Computed values

TASK gives PdCuSe4 (P2/m) an electronic density of states near the Fermi level (within about 0.4 eV) of 0.404 states/eV per atom.
r2SCAN-L gives Mo2CrTiC2N2 (#164) (2 + 2 superlattice) an electronic density of states near the Fermi level (within about 0.4 eV) of 0.392 states/eV per atom, a spin polarization near the Fermi level of -4.90 % and a largest atomic spin magnetic moment of 0.548 Bohr magnetons.
r2SCAN predicts that Sc6SiGeS4 (Pmmn) (2 + 2 superlattice) has an electronic density of states near the Fermi level (within about 0.4 eV) of 0.310 states/eV per atom.
optB88-vdW predicts that Ir2SnGe (Pmma) (1 + 1 superlattice) has an electronic density of states near the Fermi level (within about 0.4 eV) of 0.390 states/eV per atom.
HSE06 gives TaNbCo (P4/nbm) (2 + 2 superlattice) an electronic density of states near the Fermi level (within about 0.4 eV) of 0.662 states/eV per atom.
SCAN predicts that ScCu2Ag2Sn (Imm2) (1 + 1 superlattice) has an electronic density of states near the Fermi level (within about 0.4 eV) of 0.521 states/eV per atom.
r2SCAN predicts that Ga4Pd2La2SiGe (#31) (2 + 2 superlattice) has an electronic density of states near the Fermi level (within about 0.4 eV) of 0.269 states/eV per atom.
PBEsol gives In2Cu2Au2NiCo (#47) (2 + 2 superlattice) (remark: not the ground state) an electronic density of states near the Fermi level (within about 0.4 eV) of 0.566 states/eV per atom, a spin polarization near the Fermi level of -22.83 % and a largest atomic spin magnetic moment of 0.700 Bohr magnetons.